Simulation summary

Formula & Space group & System & Method & Remark & Result \\
\hline
aluminum antimonide AlSb & P3m1, trigonal & Pb incorporated on the Al sublattice, 1 in 18 & DFT (r2SCAN) & doubtful & total spin moment per cell 0.500 Bohr magnetons; largest local magnetic moment (spin contribution) 0.037 Bohr magnetons \\
Pb4HfZr3O12 & I4mm & - & SevenNet-0 (machine-learned potential) & - & volume per atom 15.1 A^3/atom \\
niobium sulfide NbS₂ & P6₃mc, hexagonal & 2D sheet, 4 layers & DFT (r2SCAN) & - & workfunction 5.46 eV \\
SnSi3C4 & R3m & - & DFT-PBE & - & average electron effective mass 0.31 m₀ \\